First-principles data

| Formula | System | Method | Remark | Result |
|---|---|---|---|---|
| glassy InGaZnO$_4$ | O atom (bonded to 2 In, 1 Ga and 1 Zn; to 2 In and 1 Ga without the defect; 2.85 Å from the defect) at interstitial H (charge -1; as a hydroxyl; nearest metals In at 2.4 Å, Zn at 2.5 Å, Ga at 2.6 Å, Zn at 2.9 Å and In at 3.0 Å) | LAK on r²SCAN geometries | such values missed their lab check; a learned potential made the glass; the structure isn't a minimum in HSE06; it may ionize in a larger cell; metals trap two of the electrons, and in HSE06 such forms are almost never as stable as charge +1 | ¹⁷O quadrupolar coupling constant C_Q 3.78 MHz |
| R3m InGaZnO$_4$ with 11.1% of the Ga atoms replaced by Sb (1.4×10²¹ cm⁻³) | crystal with Ga and Zn in separate layers, periodic array of neutral dopants, at the undoped r2SCAN lattice, no spin-orbit coupling | TASK on r²SCAN geometries | not checked against measurements | calculated mean energy of the Sb s level in the gap (above the valence band edge) 1.89 eV; calculated bottom of the Sb s level in the gap (above the valence band edge) 1.51 eV; calculated top of the Sb s level in the gap (above the valence band edge) 1.99 eV; filling of the Sb s level in the gap 100 %; share on Sb of the Sb s level in the gap 32 % |
| gas-phase dissociative electron attachment e⁻ + HfCl3(OSiMe3) → HfCl3⁻ + OSiMe3 | - | r²SCAN-D4//ωB97X-D3(BJ) | not checked against measurements | thermochemical threshold at 0 K 4.91 eV |
| bare (111)-oriented iridium surface | C atom (in CH3; bonded to 3 H, and to Ir of the surface; one of 2 alike) of reacted GaMe3 (split into CH3Ga (on Ir) and 2 × CH3 (on Ir)), coverage 0.98 per nm² | r²SCAN on r²SCAN+rVV10 geometries | other products may be lower | initial-state Bader charge of C (no core hole) -0.22 e; final-state partial charge on C from Bader analysis, including the charge of the core hole -1.09 e; gain in QTAIM electron population of the adsorbate due to the core hole (exaggerates the charge transfer) 0.74; spread of the C 1s initial-state shifts across like atoms (highest minus lowest) 0.06 eV |